crystal & space group & system & method & remark & result \\
\hline
hexagonal MoTe2 (2H, P63/mmc) with 12.5% Ta occupancy of the Mo site (1.6×10²¹ Ta atoms/cm³) & - & ordered uncharged dopants in a bulk layered crystal, r2SCAN+rVV10-optimized lattice of the undoped material, spin-orbit effects ignored & r²SCAN on r²SCAN+rVV10 geometries & the same calculation in HSE06 missed its lab check & calculated band gap change of the undoped host at the same hole concentration in a jellium background 0.011 eV \\
amorphous InGaZnO4 (cooled at 270 K/ps) & - & random O atom, defect-free & r²SCAN with a full core hole & such values missed their lab check; a learned potential made the glass & O K-edge XANES centroid energy (max. of 32 sites, range 528–548 eV, broadening 1 eV, calibrated to the expt. ZnO peak) 538.82 eV; 1σ width of the distribution of O K-edge spectral centroids over 32 absorbing sites 0.22 eV; centroid of the O K-edge X-ray absorption spectrum from 528 to 548 eV, broadened by 1 eV, aligned to the experimental peak of ZnO and averaged over the 5 O sites coordinated by 2 In and 1 Ga 538.39 eV; centroid of the O K-edge X-ray absorption spectrum from 528 to 548 eV, broadened by 1 eV, aligned to the experimental peak of ZnO and averaged over the 3 O sites coordinated by 1 In and 2 Ga 538.46 eV; 5-site mean of the normalised first moment M1/M0 of the O K-edge XAS for absorbers bonded to 1 In, 1 Ga and 1 Zn (528–548 eV integration window, 1 eV broadening, calibrated against the measured ZnO peak) 538.53 eV; 3-site mean of the normalised first moment M1/M0 of the O K-edge XAS for absorbers bonded to 1 In, 1 Ga and 2 Zn (528–548 eV integration window, 1 eV broadening, calibrated against the measured ZnO peak) 538.65 eV \\
Ni/Si-terminated NiSi(010) with one Si atom 3.3 Å below the surface replaced by As & - & shortest axis b, longest axis c & BEEF-vdW on rescaled rev-vdW-DF2 geometries & the same calculation in rev-vdW-DF2 missed its lab check on pure metals & ΔE_sub (As from AsH3(g) − 3/2 H2(g), Si to Si(s)) 0.01 eV; segregation energy relative to the equivalent site 5.0 Å below the surface (negative if this site is favored) -0.01 eV \\
germanium on silicon's site with extra hydrogen near the interface of amorphous SiO2 on amorphous InGaZnO4, model 2 & - & d_int = 2.5 Å (in a-SiO2, from interface #1) & DFT (r2SCAN) & one site in one model; not checked against measurements & defect passivation energy, H2 molecule reference, mid-gap Fermi level of amorphous InGaZnO4 (negative = energy released) -1.15 eV \\
the reaction Si2H6* → 2 SiH3* on Si-terminated CoSi2(111) & - & - & optB88-vdW//rev-vdW-DF2 & the same calculation in rev-vdW-DF2 missed its lab check & Ea,app (from the gas-phase reactant) 0.44 eV \\
tetragonal Ti2N & P42/mnm & vacancy-mediated migration of platinum, on the Ti sublattice, in a pair with one Ti vacancy & optB86b-vdW on r²SCAN geometries & not checked against measurements & solute–vacancy binding enthalpy at 0 K (positive when the pair is bound) 0.59 eV \\
gaseous ZnCl(OiPr)⁻ & - & doublet, anion of: chloro(isopropoxo)zinc & ωB97X-D3(BJ) & - & zero-point vibrational energy (ZPVE) 2.667 eV \\
gas-phase ion-pair formation e⁻ + SiF3(SMe) → SiF3⁻ + SMe⁺ + e⁻ & - & - & ωB97M-V//ωB97X-D3(BJ) & not checked against measurements & thermochemical reaction threshold ΔE(0 K) 10.71 eV \\
Si(111)-2×2 adatom surface, otherwise clean & - & reaction H* + H* → H2(g) (recombinative desorption) at an adatom and the nearest rest atom (Ge-H and Ge-H), surface cell area 1.54 nm² & RPBE//r²SCAN+rVV10 & not checked against measurements & net reaction energy to the desorbed, separated products 0.45 eV; ΔE_rxn (adsorbed products, before desorption) 0.99 eV \\
Si & - & titanium interstitial (Ti_i), charge +1, spin 3/2, about Td symmetry, nucleus: Si with 4 Si at 2.33 to 2.36 Å, 4.8 Å from the atom with the most spin, mean of 4 alike & r²SCAN on HSE06 geometries & the isotropic part lacks core polarization & isotropic HFCC of ²⁹Si -9.10 MHz; ²⁹Si anisotropic hyperfine parameter b (with A∥ = a + 2b) -0.27 MHz \\
hydrogen interstitial (H_i) in a-In-Sn-Zn-O with In:Sn:Zn = 3:1:2 & - & 145-atom cell, configuration 1 & DFT (r2SCAN) & a learned potential made the glass; not checked against measurements & mean relative energy of all O-site configurations vs. the lowest-energy structure found, charge +1 0.81 eV; site-to-site energy standard deviation over all O sites, charge +1 0.37 eV \\
Al(CH3)3I adsorbate on the aluminum-terminated (001) face of θ-CuAl2 & - & - & rev-vdW-DF2 & some starts fell apart, so it may be short-lived & Bader charge on the adsorbate (net) -0.82 e; work-function difference between the surface with and without the adsorbate, one adsorbate per 1.46 nm² 0.32 eV; wavenumber of the stiffest harmonic adsorbate mode 3072 cm-1 \\
isolated W atom on defective free-standing ML 1H-MoSe2 (one V_Se, upper Se sublayer) & - & - & r²SCAN+rVV10 & this method missed its lab check & ΔETS for atom permeation, referenced to the gas-phase atom -1.21 eV; E_f of the penetration transition state (μ_W = bulk W) 7.15 eV; saddle-point energy for permeation through the sheet, relative to an adatom on the pristine sheet 0.37 eV \\
gaseous TeO2Cl2 & - & name: dichlorodioxotellurium & ωB97M-V without VV10//ωB97X-D3(BJ) & - & μ 2.43 D \\
the gas-phase dissociative electron attachment e⁻ + Nb(O)H3 → Nb(O)H2⁻ + H & - & - & PBE0-D3(BJ)//ωB97X-D3(BJ) & not checked against measurements & thermochemical reaction threshold ΔE(0 K) 1.29 eV \\
the gas-phase dissociative electron attachment e⁻ + HfCl4(OMe2) → HfCl3(OMe2)⁻ + Cl & - & - & PBE0-D3(BJ)//ωB97X-D3(BJ) & not checked against measurements & thermochemical reaction threshold ΔE(0 K) 4.40 eV \\
gas-phase dissociation InMe2(tBu) → InMe(tBu) + CH3 & - & - & ωB97M-V//ωB97X-D3(BJ) & not checked against measurements & bond strength (BDE, 0 K) 2.68 eV \\
amorphous In-Ga oxide (In:Ga = 1:5) & - & Ga atom (bonded to 6 O; 2.97 Å from the defect) at interstitial H (charge -1; as a hydroxyl; nearest metals Ga at 2.5 Å, In at 2.6 Å, Ga at 2.7 Å, Ga at 3.0 Å and Ga at 3.1 Å) & DFT (r2SCAN) & not checked against measurements; a learned potential made the glass; metals trap two of the electrons, and in HSE06 such forms are almost never as stable as charge +1; without the cell's charged background, about 0.2 eV higher per unit of positive charge; with the core hole its sign may differ & initial-state gallium 1s core-electron binding energy minus its mean value in the film without defects -0.17 eV; change in the atom's initial-state Ga 1s binding energy on introducing the defect 0.05 eV \\
product complex of the gas-phase ligand exchange Si(CH3)3(N(CH3)2) + Zn(C2H5)2 → Si(CH2CH3)(CH3)2(N(CH3)2) + Zn(C2H5)(CH3) & - & 2S+1 = 1 & ωB97X-D3(BJ) & - & Zn–C distance (bond formed in the reaction) 1.98 Å; Zn-C Mayer bond order (bond formed by the reaction) 1.03 \\
hydroxylated m-HfO2(-111) with terminal and bridging OH coverages of 2.3 and 2.3 nm⁻² & - & C atom (bonded to 2 H and 2 C; C-C 1.52 to 1.53 Å) of intact adsorbed BuPO3H2, surface coverage 0.76 nm⁻² & r²SCAN ΔSCF on r²SCAN+rVV10 geometries & not checked against measurements; at best metastable, as a reacted form is lower & core-level C 1s binding-energy shift (relative to C bonded to 2 H and 2 C in gaseous BuPO3H2, 1.52 and 1.52 Å from its heavy neighbours) -1.08 eV; initial-state part of the C 1s shift (relative to C bonded to 2 H and 2 C in gaseous BuPO3H2, 1.52 and 1.52 Å from its heavy neighbours) -0.10 eV; final-state (screening) part of the C 1s shift (relative to C bonded to 2 H and 2 C in gaseous BuPO3H2, 1.52 and 1.52 Å from its heavy neighbours) -0.98 eV \\
SiFI adsorbed on Si-terminated MnP-type RhSi(011) (axes b < a < c) & - & - & optB88-vdW//rev-vdW-DF2 & the same calculation in rev-vdW-DF2 missed its lab check & reaction energy of formation from gaseous HF, SiH4, HI and H2 -3.35 eV \\
amorphous In-Ga-Zn-O (In:Ga:Zn = 1:1:4) & - & Zn atom (bonded to 4 O; 2.73 Å from the defect) at interstitial H (charge +1; as a hydroxyl; nearest metals Zn at 2.5 Å, Zn at 2.5 Å, Zn at 2.6 Å, Zn at 2.7 Å and Ga at 3.2 Å) & HSE06 on r²SCAN geometries & such values missed their lab check; a learned potential made the glass & zinc-67 quadrupolar coupling C_Q -21.7 MHz \\
InAs & - & tellurium at the arsenic position (Te_As), atoms exchanged with reservoirs of the pure elements & r²SCAN+rVV10 with HSE06 band edges & not checked against measurements & energy of defect formation with the Fermi level at the gap centre -0.41 eV; energetically most favorable charge state, Fermi level halfway between VBM and CBM 1 e \\
4H-SiC & - & boron at the carbon position (B_C), 4H structure, k site of the C sublattice, charge-neutral defect, 1 unpaired spin & DFT-PBEsol & rough, as its electronic state depends on the k-points; the force constants are rough; sensitive to a small gap between the defect's levels & B–Si stretching force constant for the nearest Si atom 13.7 eV/Å²; B–Si stretching force constant for the 2nd to 4th nearest Si atoms 9.9 eV/Å² \\
Si(NH2)4 + H2SO4 → NH3 + Si(NH2)3(OS(O)2(OH)) in aqueous solution & - & un-ionized molecules at 1 M in pure water, without explicit solvation & LC-ωPBE-D3(BJ)/SMD//B3LYP-D4 & checked against only a few measurements & Gibbs free energy of reaction at 25 °C -135.4 kJ/mol \\
amorphous In-Ga-Zn-O (In:Ga:Zn = 2:2:1) & - & O atom (bonded to 3 In and 1 Ga at 1.87 to 2.44 Å), defect-free quenched configuration #4 & HSE06 on r²SCAN geometries & such values missed their lab check; a learned potential made the glass & ¹⁷O quadrupolar coupling constant C_Q 2.77 MHz \\
hcp Ru (10-11)[1-210] symmetrical tilt grain boundary containing Cu & - & occupying Ru lattice sites, 7.6 solutes per nm² & r²SCAN + Landauer transport & this method missed its lab check on pure metals' clean boundaries; may not be converged & ΔRA relative to the clean boundary 0.125 fΩ m²; RA product 0.410 fΩ m²; mean electron reflectivity 39.9 %; area-normalised Landauer conductance, G/A 0.9746 ×10¹⁵ S/m² \\
amorphous In-Ga-Zn-O (In:Ga:Zn = 5:1:3) & - & O atom (bonded to 4 In; 3.89 Å from the defect) at an O vacancy holding one H (charge +1; as H on metal; the missing O was bonded to 3 In and 1 Zn; nearest metals In at 2.0 Å, In at 2.2 Å, Zn at 2.2 Å, In at 2.7 Å and In at 3.5 Å) & HSE06 on r²SCAN geometries & such values missed their lab check; a learned potential made the glass & ¹⁷O quadrupolar coupling constant C_Q 1.08 MHz \\
gaseous Mo(CO)3(PMe3)⁻ & - & anion of: tricarbonyl(trimethylphosphine)molybdenum & ωB97M-V//ωB97X-D3(BJ) & - & spin multiplicity of the lowest electronic state 2 \\
gas-phase dissociative electron attachment e⁻ + MoCp2Br2 → MoCpBr2⁻ + Cp & - & - & PBE0-D3(BJ)//ωB97X-D3(BJ) & not checked against measurements & thermochemical reaction threshold ΔE(0 K) 0.82 eV \\
gas-phase reaction GeH3(OSiMe3) → GeH2 + SiMe3(OH) & - & - & transition-state theory on ωB97M-V//PBE0-D3(BJ) & not checked against measurements & common logarithm of the unimolecular rate coefficient in the high-pressure limit (s⁻¹), 200 °C -14.1; common logarithm of the unimolecular rate coefficient in the high-pressure limit (s⁻¹), 300 °C -9.3; common logarithm of the unimolecular rate coefficient in the high-pressure limit (s⁻¹), 400 °C -5.9 \\
bulk SnO2 (P42/mnm) in which W substitutes for 4.17 mol% of the Sn (dopant density 1.1×10²¹ cm⁻³) & - & non-SOC calculation, ordered array of neutral impurities, host at its undoped r2SCAN lattice constants & HSE06 on r²SCAN geometries & this method missed its lab check; dopant states pin the Fermi level, so the carrier count is an estimate & height of the Fermi level above the valence band top 3.933 eV; upward shift of the absorption onset energy 1.262 eV; electron optical effective mass 0.360 m_e; Drude plasma frequency 1.74 eV \\